First-principles data

formula & system & method & remark & reaction energy (from the separated reactants to the separated products) [eV] \\
\hline
a-SiO$_2$ with a surface OH coverage of 4.1 per nm² & reaction Ru(dmbd)(CO)3 → Ru(dmbd)(CO)2* + CO (Ru(dmbd)(CO)3 = tricarbonyl(2,3-dimethylbutadiene)ruthenium) at a full inhibitor layer of trimethoxy(propyl)silane (bound by Si(nPr)(OMe)3 + H* → SiC5H13O2* + CH4O; 2.8 per nm²), less one molecule per cell,, surface cell area 1.45 nm² & HSE06-D3(BJ)//r2SCAN+rVV10 & not checked against measurements; a spectator ligand has slipped on or left its metal; one patch of a glass that a learned potential made; the separated products may be too high; the slab has a lower form & 1.83 \\